Simulation summary

[DFT (PBEsol)] TaNbWSi6 (P2): formation enthalpy = -0.5 eV per atom
[hybrid DFT (HSE06)] KMg4Sb3 (R-3m), +2% (0001) biaxial strain (remark: without LO-TO splitting): highest phonon wavenumber at q = 0 (without LO–TO splitting) = 307 cm-1
[DFT (PBEsol)] Nb7Mo (P4/mmm): compression modulus = 192 GPa
[r2SCAN+rVV10] Ge3Te4 (R-3m) (remark: without LO-TO splitting): highest phonon wavenumber at q = 0 (without LO–TO splitting) = 203 cm-1
[DFT (r2SCAN)] In2Se5 (I4/m): compression modulus = 23 GPa
[DFT (PBEsol)] Cd3Zn3S2Se4 (P3m1), -0.8% [1-100] uniaxial strain: calculated energy band gap = 0.7 eV
[r2SCAN+D3(BJ)-ATM] AgCdScSe3 (Cm): average volume per atom = 28 Å^3/atom
[DFT (r2SCAN)] Ga3SbN3As (P3m1), lattice parameters set to Ga3AlN3As values: softest optical mode frequency at q = 0 (negative if unstable) = -27.36 cm-1